Calculated properties

At the LDA level, inverse perovskite Ti3InN shows a formation energy per atom of -1.22 eV per atom.
According to LAK, NbCo2Pt in Fm-3m, no. 225 has a formation energy per atom of -0.25 eV per atom.
At the BLYP level, Sn2CdHgSe4 in P2/m, no. 10 (remark: doubtful: it includes the strain energy of another functional's geometry) shows a formation energy per atom of -0.33 eV per atom.
At the r2SCAN level, CaCuAs in P-62m, no. 189 shows a formation energy per atom of -0.84 eV per atom.
According to HSE06, In2Al2PSb3 in P4mm (remark: doubtful: it includes the strain energy of another functional's geometry) has a formation energy per atom of 0.04 eV per atom.
At the PET-OMAD-S (machine-learned potential) level, AgCuHgPbS4 in I-4 shows a formation energy per atom of -0.18 eV per atom.
According to r2SCAN, Fe4IrPdSi2 in P-4m2 has a formation energy per atom of -0.29 eV per atom.
At the r2SCAN+SOC level, Nb2W2CN2 in C2, no. 5 (ordered C2 structure) (remark: doubtful: it includes the strain energy of another functional's geometry) shows a formation energy per atom of -0.51 eV per atom.